First-principles data

- trigonal MgAu2AgAl2 (No. 164): SevenNet-l3i5 (machine-learned potential) bulk modulus K 97 GPa
- orthorhombic Y2Pd2Ge (No. 71), keeping the La2Pd2Ge lattice: HSE calculated electronic band gap 0.00 eV
- FeB-type titanium monosilicide, +3.38% [100]/[010] shear strain: r²SCAN (remark: without LO-TO splitting) highest phonon wavenumber at q = 0 (without LO–TO splitting) 470 cm⁻¹
- Ag2CaSiSSe3 (Cm): HSE calculated electronic band gap 2.32 eV
- monoclinic Cu2MgSiSeSTe2 (No. 8): r²SCAN formation energy -0.51 eV/atom
- tetragonal Tl3BiTe4 (No. 139): PET-MAD-S 1.6 (machine-learned potential) formation energy -0.30 eV/atom
- tetragonal Nb3Au2 (No. 139), ε = +3% along [100], all other strain components zero: r²SCAN calculated electronic band gap 0.00 eV
- LiNbO3-type ZnGeO3 (R3c), +1% uniaxial strain along [11-20]: rigid-ion Morse (force field) average volume per atom 9.5 Å^3/atom